crystal & symmetry & system & method & remark & result & experiment \\
\hline
Nb6AlIn & Pm-3 & - & SCAN & doubtful: it includes the strain energy of another functional's geometry & energy of mixing from Nb3Al and Nb3In in the Pm-3n structure -2.293 meV/atom & - \\
monoclinic lanthanum orthotantalate & P2_1/c & - & SevenNet-0 (machine-learned potential) & - & formation energy -3.3 eV/atom & - \\
δ-titanium(II) hydride (111) surface & - & 5.1 Å film & r2SCAN & doubtful: it includes the strain energy of another functional's geometry & surface energy 1.4 J/m2 & - \\
fluorite-type lutetium dihydride & - & point defect H_i (q = 0), 24-atom cell & r2SCAN & - & largest shift of a host atom 0.053 Å & - \\
Zn6S5Te & Cm & Ga substituting for Zn (site 5 of 6), 1 in 12 & LDA & doubtful & net spin moment of the cell 0.001 μB; largest spin moment on one atom 0.000 μB & - \\
CaCu5-type YCu5 & - & point defect V_Y (q = 0), 36-atom cell & optB88-vdW & - & density of states within about 0.4 eV of the Fermi level 0.497 states/eV per atom & - \\
B31 nickel monosilicide (100) surface & - & 7.8 Å film & revPBE & - & work function 4.6 eV & NiSi (Pnma): work function = 4.84 eV (approximate value) \\
Al6PN2As3 & P31m & point defect Al_As (q = 0), 36-atom cell, from the pure elements & PBE & - & formation energy 2.6 eV & - \\